Simulation summary

We ran dielectric-dependent PBE0 on 4H-SiC with an a-Ta₀.₇Hf₀.₃O₂.₃₅ overlayer (remark: a learned potential made the glass) and found that its computed insulator gap is 5.745 eV. We ran r2SCAN with HSE06 band edges on PbSb on amorphous SiO2 (remark: a learned potential made the glass; doubtful) and found that its hole barrier is 5.199 eV. When a Rh/BAs(001) stack is calculated with r2SCAN with HSE06 band edges (remark: this method failed a lab check: a barrier's change between two contacts on one III–V crystal; this method failed a lab check: a barrier's change between two nitrides or other such compounds on Si or Ge), the electron barrier is 1.42 eV and the hole barrier is 0.34 eV. When MoSSe on PtSeS is calculated with r2SCAN+rVV10 with HSE06 band edges, the electron barrier from the lower sheet into the upper is 0.862 eV. When a cubic Pd(100) contact to monoclinic Li₃TaO₄(001) is calculated with r2SCAN+rVV10 with HSE06 band edges (remark: this method failed a lab check: a barrier's change between two metals on one substrate), the electron barrier is 2.72 eV and the hole barrier is 3.44 eV. When crystalline W3Ni on amorphous ZrO2 is calculated with r2SCAN with HSE06 band edges (remark: a learned potential made the glass; doubtful), the hole barrier is 3.863 eV. When LaSi2 on GaP(001) is calculated with r2SCAN with HSE06 band edges (remark: this method failed a lab check: a barrier's change between two contacts on one III–V crystal; this method failed a lab check: a barrier's change between two nitrides or other such compounds on Si or Ge), the electron barrier is 1.44 eV and the hole barrier is 0.79 eV. We ran r2SCAN+rVV10 with HSE06 band edges on the tetragonal TbPO₄(100)/tetragonal AgGaTe₂(101) heterojunction (remark: 4f levels left out) and found that its valence offset (film less substrate) is -3.61 eV and its conduction offset (film less substrate) is 3.24 eV. We ran r2SCAN+rVV10 on P6/mmm TaB2(10-12) on P4132 Ta3Al2C(100) and found that its work of separation is 4.19 J/m², its shortest distance across is 1.51 Å and its contact potential is 0.01 eV. When P42/mnm SnO2(110) on P-421m BaTe3(100) is calculated with r2SCAN+rVV10, the work of separation is 0.75 J/m², the shortest distance across is 1.97 Å and the interface dipole is 0.90 eV. We ran r2SCAN+rVV10 with HSE06 band edges on the rhombohedral InSe(0001)/cubic CeO₂(111) heterojunction and found that its valence offset (film less substrate) is 1.24 eV and its conduction offset (film less substrate) is -1.11 eV. When a Ru₂B₃/Ga₂AsSb(001) stack is calculated with r2SCAN with HSE06 band edges (remark: this method failed its lab check), the electron barrier is 0.01 eV and the hole barrier is 0.40 eV. When I-42m Cu2WS4(001) on C2221 BaNb2O6(021) is calculated with r2SCAN+rVV10 with HSE06 band edges, the valence offset (film less substrate) is 1.01 eV and the conduction offset (film less substrate) is -1.03 eV. When substitutional Sb on the Si site at the Ti₅Si₃(101̄1)/Si(001) interface (sheet concentration of 1.69×10¹⁴ atoms/cm²) is calculated with HSE06 (remark: an idealized interface; the same calculation in r2SCAN failed its lab check), the electron barrier is 0.15 eV and the hole barrier is 1.00 eV. We ran r2SCAN+rVV10 with HSE06 band edges on a cubic TiN(100) contact to cubic K₂PdCl₆(100) (remark: this method failed a lab check: a barrier's change between two metals on one substrate) and found that its electron barrier is 0.43 eV and its hole barrier is 1.71 eV. We ran r2SCAN+rVV10 with HSE06 band edges on Cu(110)/SnSe₂ monolayer (remark: the sheet didn't stay whole; this method failed a lab check: a barrier's change between two contacts, against spectra) and found that its electron barrier is 0.267 eV and its hole barrier is 1.168 eV. When In0.375Al0.3125Ga0.3125P/Al0.6875Ga0.3125As on In0.3125Al0.6875P(001) is calculated with HSE06 + SOC, the electron barrier from the first layer into the second is 0.029 eV, the hole barrier from the first layer into the second is -0.339 eV, the computed first layer's gap is 2.175 eV and the computed second layer's gap is 1.864 eV. We ran r²SCAN on a-HfO₂ with a Sb₃La metal gate (remark: a learned potential made the glass; this method failed a lab check: effective work function on HfO₂) and found that its effective work function is 3.752 eV. We ran r2SCAN+rVV10 with HSE06 band edges on P6/mmm NbB2(10-11) on R-3c InF3(10-14) (remark: this method failed a lab check: a barrier's change between two metals on one substrate) and found that its electron barrier is 0.85 eV and its hole barrier is 5.59 eV. When Cmm2 V2MoO8(010) on P63mc CuI(10-10) is calculated with r2SCAN+rVV10 with HSE06 band edges, the valence offset (film less substrate) is -1.29 eV and the conduction offset (film less substrate) is -1.94 eV. When Gd3Si5 on InAlP2(110) is calculated with r2SCAN with HSE06 band edges (remark: this method failed a lab check: a barrier's change between two contacts on one III–V crystal; this method failed a lab check: a barrier's change between two nitrides or other such compounds on Si or Ge; 4f levels left out), the electron barrier is 1.10 eV and the hole barrier is 1.13 eV. We ran r2SCAN+rVV10 on ZrC(100)/ZrSe₃ monolayer (remark: the sheet didn't stay whole) and found that its unrelaxed work of separation is 0.966 J/m², its spacing is 3.004 Å, its work function of the contact is 4.145 eV and its change of vacuum level on adding the sheet is 1.160 eV. When the In₀.₁₈₇₅Al₀.₂₅Ga₀.₅₆₂₅N/GaN heterojunction (substrate: GaN(0001)) is calculated with HSE06 + SOC (remark: this method failed a lab check: barrier for holes), the hole barrier from the first layer into the second is -0.030 eV. When the interface between Pt(001) and Mg-terminated KMgF₃(001) is calculated with r2SCAN+rVV10, the spacing is 2.59 Å. We ran r2SCAN+rVV10 with HSE06 band edges on a bilayer with ZrS₂ on top of ZrSeS (remark: this method failed a lab check: barrier for holes) and found that its hole barrier from the lower sheet into the upper is 0.742 eV. We ran r²SCAN on a HfSn/Ge(111) stack and found that its interface energy is 0.13 J/m². When the GaSe(0001) [P6₃/mmc]/tetragonal GdVO₄(100) heterojunction is calculated with r2SCAN+rVV10 with HSE06 band edges (remark: 4f levels left out), the valence offset (film less substrate) is 3.02 eV and the conduction offset (film less substrate) is 0.35 eV. We ran r²SCAN on Si→P substitution at the TiC(111)∥4H-SiC(0001) interface (sheet concentration of 3.05×10¹⁴ atoms/cm²) (remark: a lone dopant may differ; an idealized interface; this method failed its lab check on Si and Ge) and found that its energy relative to the main interface site (in place of Si, in the interior of 4H-SiC) is 1.71 eV, its energy relative to the main interface site (in place of Si, in the fifth atomic layer of 4H-SiC) is 1.42 eV, its energy relative to the main interface site (in place of Si, in the third atomic layer of 4H-SiC) is 0.91 eV and its energy relative to the main interface site (in place of Si, in the first atomic layer of 4H-SiC) is 0.00 eV. When cubic MgCu₂(111) on hexagonal NdGa₂(0001) is calculated with r2SCAN+rVV10, the work of separation is 2.63 J/m², the shortest distance across is 2.53 Å and the contact potential is 0.15 eV. We ran r2SCAN+rVV10 on rhombohedral Ti₅Al₂C₃(0001) on cubic SrS(100) (remark: this method failed a lab check: work of separation) and found that its work of separation is 1.15 J/m². We ran r2SCAN+rVV10 on tetragonal ZnGeAs₂(110) on tetragonal ZnSnP₂(110) and found that its work of separation is 1.82 J/m², its shortest distance across is 2.34 Å and its interface dipole is -0.01 eV. When R-3m LiCoO2(0001) on I4/mmm RbAgO(101) is calculated with r2SCAN+rVV10, the work of separation is 0.90 J/m², the shortest distance across is 1.92 Å and the interface dipole is 1.02 eV.